compound	symmetry	case	functional	remark	energy relative to the state initialized with parallel spins [meV per Co atom]
PdCo3	P63/mmc	spins 120° order	HSE06	doubtful	324.1
RuIr3Co4	No. 12	spin spiral with a rotation angle of 120°	PBEsol	doubtful	64.78